CdSnSb₂, (110) film, ~14 Å thick, outermost Sb replaced by P; HSEsol; E_vac − E_VBM 5.0 eV
monoclinic Ba₂Bi₂O₂Te₃ [C2/m]; HSE06 hybrid DFT; computed bandgap 1.7 eV
orthorhombic VCr₂AlB₄ [Pmmm], neutral interstitial nitrogen, supercell size: 32 atoms; DFT (PBEsol); electronic density of states near the Fermi level (within about 0.4 eV) 0.354 states/eV per atom
trigonal MgCuSi [P31m], germanium-for-silicon substitution (next to 6 Cu and 3 Mg), substituted fraction x = 1/9; DFT (PBEsol); substitution energy 0.0 eV
Ti2Ni-type Hf₂Pt; SCAN+rVV10 (remark: doubtful: it includes the strain energy of another functional's geometry); heat of formation -1.0 eV atom⁻¹
rhombohedral Sb₄Te₃ [R3̄m], titanium-for-antimony substitution (6-fold site), substituted fraction x = 1/16; r2SCAN meta-GGA; substitution energy -1.4 eV
CuSO4 [P-42c], (101) surface, 3.9 Å film; HSE06 hybrid DFT; E_vac − E_VBM 8.8 eV
monoclinic Ru₅Rh₇ [P2/m], palladium-for-rhodium substitution (next to 5 Rh and 7 Ru), substituted fraction x = 1/14; HSE06 hybrid DFT; substitution energy 0.4 eV
monoclinic As₄SeS₃Br₄ [Cm]; BEEF-vdW; directionally averaged hole effective mass (harmonic mean) 2.398 m0
GaAlO3 [R3c]; r2SCAN meta-GGA; a 4.879 angstrom; lattice parameter c 13.19 angstrom; ρ_calc 5.301 g/cm3; average nearest-neighbor distance 1.880 angstrom; average distance from Al to its 6 nearest neighbors 1.920 angstrom
orthorhombic Sr₅Ge₂Sb [Fmmm], neutral germanium-site vacancy, supercell size: 32 atoms; r2SCAN meta-GGA; electronic density of states near the Fermi level (within about 0.4 eV) 0.393 states/eV per atom
Zr3Ni4Ge2Si2 [Immm]; DFT (PBEsol); heat of formation -0.9 eV atom⁻¹